According to HSE06-D3(BJ)//r2SCAN+rVV10 with a CCSD(T) cluster correction, the etch step (*O)3SiF + CF2(g) → (*O)2SiF-CF2-*O (CF2 inserting into the Si-O back bond) on a-SiO2 (4.1 F/nm²) (before the step the site Si has bonds of 1.56 (to F) and 1.61, 1.62 and 1.64 Å (to O), of which the 1.62 Å one breaks, 1.45 nm² slab cell) (remark: not checked against measurements; one patch of a glass that a learned potential made; one site of one small amorphous model; the surface is metastable, as it has a lower form) has a binding energy of the reactant to the surface (negative if bound) of -0.26 eV and a relative energy of the product (separated reactants = 0) of -1.08 eV.

At the r2SCAN molecular dynamics level, the recoil ejection of F from the surface of amorphous HfO2 with 6.7 OH per nm², then modified (added HF: 0.8 per nm²) (F coordinated to 1 Hf of the surface and sitting 0.48 Å below the top atom, one run after a 8.904 eV kick straight out along the normal, lateral cell area 1.19 nm², 0 K) (remark: the fragment may still share charge with the slab where its flight was stopped; a learned potential made the glass) shows a backward pull on the F atom 48.78 fs into the trajectory of 0.71 eV/Å and a backward pull on the F atom 57.78 fs into the trajectory of 0.43 eV/Å.

According to r2SCAN ΔSCF on r2SCAN+rVV10 geometries, a C atom (bonded to 2 C and 2 Co) of intact adsorbed dicobalt hexacarbonyl tert-butylacetylene on Ir(111), with a quarter layer of O in fcc hollows (2×2) (coverage 0.98 per nm²) (remark: not checked against measurements; at best metastable, as a reacted form is lower) has a core-level C 1s binding-energy shift (relative to C bonded to 2 C and 2 Co in gaseous CCTBA, after adding the adsorbate-free surface's work function) of -0.95 eV.

According to HSE06, a pair made of oxygen-site nitrogen and oxygen-site chlorine in alpha-aluminum oxide [R-3c] (most stable configuration of each charge state) (remark: not checked against measurements) has a P_min (q = 0), lowest principal value of the elastic dipole tensor Pij (P > 0 for expansion) of 14.5 eV, an intermediate eigenvalue of the elastic dipole tensor in charge state 0 (positive for lattice expansion) of 22.8 eV and a largest principal value of the elastic dipole tensor in charge state 0 (positive for lattice expansion) of 29.6 eV.